Calculated properties

pyrite-type MgO2, -4.5% biaxial strain in the (001) plane by r2SCAN meta-GGA => elastic strain energy 40.15 meV per atom, mean biaxial stress (tension positive) -16.21 GPa
ZrTi5O2 (Imm2) by DFT (PBEsol) => Poisson's ratio (Voigt–Reuss–Hill average) 0.265, longitudinal sound velocity v_l (polycrystalline) 7.154 km s⁻¹, v_t (polycrystal) 4.045 km s⁻¹, Debye characteristic temperature from elastic data 556.8 K
ordered Sc0.5Al0.5N (P3m1), -2.25% uniaxial strain along [11-20], other dimensions held by HSE06 hybrid DFT => calculated electronic band gap 4.39 eV
Ba2S3Sr (Immm) by PET-OMAD-S (machine-learned potential) => shear modulus (VRH average) 26.10 GPa, Young's modulus E in the Hill approximation 66.14 GPa, Poisson's ratio (Voigt–Reuss–Hill average) 0.267, longitudinal sound velocity v_l (polycrystalline) 4.417 km s⁻¹, v_t (polycrystal) 2.490 km s⁻¹, Debye characteristic temperature from elastic data 265.0 K